a-InGaZnO4 (cooling rate 270 K/ps), Zn atom (bonded to 5 O at 1.99 to 2.20 Å), undefected host, quenched structure no. 7 by HSE06 on r2SCAN geometries (remark: such values missed their lab check; a learned potential made the glass) -> zinc-67 quadrupolar coupling C_Q 22.4 MHz
amorphous 1:2:1 indium-gallium-zinc oxide, Zn atom (bonded to 5 O at 1.92 to 2.37 Å), undefected host, quenched structure no. 3 by LAK on r2SCAN geometries (remark: such values missed their lab check; a learned potential made the glass) -> zinc-67 quadrupolar coupling C_Q -18.8 MHz
amorphous 1:3:2 indium-gallium-zinc oxide, Zn atom (bonded to 4 O at 1.88 to 2.09 Å), undefected host, quenched structure no. 2 by HSE06 on r2SCAN geometries (remark: such values missed their lab check; a learned potential made the glass; the sign means little, as η is near 1) -> zinc-67 quadrupolar coupling C_Q 24.2 MHz
amorphous GaZnO_x (Ga/Zn = 1/2), Zn atom (bonded to 4 O; 3.86 Å from the defect) at an O vacancy (charge +2; the missing O was bonded to 1 Ga and 2 Zn; nearest metals Zn at 2.5 Å, Zn at 2.5 Å, Ga at 2.9 Å, Ga at 3.1 Å and Ga at 3.4 Å) by LAK on r2SCAN geometries (remark: such values missed their lab check; a learned potential made the glass; includes a lasting rearrangement of the glass) -> zinc-67 quadrupolar coupling C_Q 29.0 MHz
amorphous 5:1:6 indium-gallium-zinc oxide, Zn atom (bonded to 3 O; to 4 O without the defect; 2.97 Å from the defect) at an O vacancy (charge +2; the missing O was bonded to 1 In, 1 Ga and 2 Zn; nearest metals In at 2.2 Å, Zn at 2.6 Å, Zn at 2.8 Å, Ga at 2.9 Å and Zn at 3.0 Å) by LAK on r2SCAN geometries (remark: such values missed their lab check; a learned potential made the glass; the structure isn't a minimum in HSE06) -> zinc-67 quadrupolar coupling C_Q 56.8 MHz
amorphous In-Ga-Zn oxide (In:Ga:Zn = 2:1:3), Zn atom (bonded to 4 O; 3.50 Å from the defect) (the higher in coupling of 2 such) at interstitial H (charge -1; as H on metal; nearest metals In at 1.8 Å, In at 2.5 Å, In at 2.9 Å, In at 3.2 Å and Zn at 3.3 Å) by LAK on r2SCAN geometries (remark: such values missed their lab check; a learned potential made the glass; usually not the lowest form at this charge) -> zinc-67 quadrupolar coupling C_Q 34.6 MHz
amorphous In-Ga-Zn oxide (In:Ga:Zn = 4:1:1), Zn atom (bonded to 4 O; 2.70 Å from the defect) at interstitial H (charge -1; as H on metal; nearest metals Zn at 1.7 Å, Ga at 1.7 Å, Zn at 2.3 Å, Zn at 2.7 Å and Ga at 3.1 Å) by LAK on r2SCAN geometries (remark: such values missed their lab check; a learned potential made the glass; usually not the lowest form at this charge; the sign means little, as η is near 1) -> zinc-67 quadrupolar coupling C_Q -16.0 MHz
amorphous 2:1:1 indium-gallium-zinc oxide, Zn atom (bonded to 4 O; 3.86 Å from the defect) at interstitial H (charge -1; as H on metal; nearest metals Ga at 1.6 Å, Zn at 2.4 Å, In at 2.7 Å, In at 3.3 Å and In at 3.3 Å) by r²SCAN (remark: such values missed their lab check; a learned potential made the glass; usually not the lowest form at this charge) -> zinc-67 quadrupolar coupling C_Q 27.9 MHz, asymmetry parameter of the nuclear quadrupole interaction 0.78
amorphous In-Zn oxide (In:Zn = 1:3), Zn atom (bonded to 4 O at 1.94 to 2.03 Å) (the lower in coupling of 2 such), defect-free, quenched sample 1 by LAK on r2SCAN geometries (remark: such values missed their lab check; a learned potential made the glass) -> zinc-67 quadrupolar coupling C_Q -15.7 MHz
amorphous 3:1:1 indium-gallium-zinc oxide, Zn atom (bonded to 4 O at 1.99 to 2.06 Å), undefected host, quenched structure no. 2 by r²SCAN (remark: such values missed their lab check; a learned potential made the glass) -> zinc-67 quadrupolar coupling C_Q 21.3 MHz, asymmetry parameter of the nuclear quadrupole interaction 0.48
amorphous 2:2:1 indium-gallium-zinc oxide, Zn atom (bonded to 4 O at 1.89 to 2.12 Å), undefected host, quenched structure no. 2 by r2SCAN with semicore states (remark: such values missed their lab check; a learned potential made the glass; the sign means little, as η is near 1) -> zinc-67 quadrupolar coupling C_Q -20.8 MHz
amorphous 1:3:6 indium-gallium-zinc oxide, Zn atom (bonded to 4 O; 3.00 Å from the defect) at an O vacancy (charge 0; the missing O was bonded to 1 In and 2 Zn; nearest metals Zn at 1.6 Å, Zn at 1.7 Å, In at 1.9 Å, Zn at 3.0 Å and Zn at 3.0 Å) by LAK on r2SCAN geometries (remark: such values missed their lab check; a learned potential made the glass) -> zinc-67 quadrupolar coupling C_Q -16.5 MHz